TiIn₂F₆ (C2/m) was studied in DFT (LDA) (remark: doubtful: it includes the strain energy of another functional's geometry), where its ΔHf equals -2.80 eV/atom.